Simulation summary

clean AlN (101̄0), neutral As atom on N's site, 1.23 nm² cell by r2SCAN+rVV10 (remark: this method missed its lab check; includes a rearrangement of the surface) → segregation energy from the sixth atomic layer to the third atomic layer (negative if favourable) -0.55 eV